Calculations on the OH⁻ cleavage TS of the Mo-O bond of the MoO3 cluster model MoO2(OH)-OMoO2OH in aqueous solution (2 further explicit waters, etchant at 1 mol/L, hydrolysis; at this point: Mo-O breaks) with B3LYP-D4/C-PCM yield a Mo–O distance to the leaving group of 2.877 Å and a magnitude of the imaginary frequency ν‡ of 51 cm^-1.

Calculations on the reactant complex of the gas-phase ligand exchange MoO2(acac)2 + Al(CH3)3 → MoO2(acac)(CH3) + Al(acac)(CH3)2 (singlet; acac: acetylacetonate) with ωB97X-V yield a length of the Mo–O bond that is cleaved in the reaction of 1.96 Å, a Mayer bond order (MBO) of the Mo–O bond cleaved during the reaction of 1.09, a length of the Al–C bond that is cleaved in the reaction of 1.99 Å, a Mayer bond order (MBO) of the Al–C bond cleaved during the reaction of 1.01, a d(Mo–C) for the bond formed by the reaction of 4.10 Å and a molybdenum-carbon bond order from Mayer analysis for the bond that the reaction forms of 0.00.